Simulation summary

optB86b-vdW predicts that BaMg2SeS2 (Immm) (remark: doubtful: it includes the strain energy of another functional's geometry) has an energy of mixing from BaMg2S3 and BaMg2Se3 in the Immm structure of -9.217 meV/atom.

LDA gives BaMg2Se2S (Imm2) (remark: doubtful: it includes the strain energy of another functional's geometry) an energy of mixing from BaMg2S3 and BaMg2Se3 in the Immm structure of 0.462 meV/atom.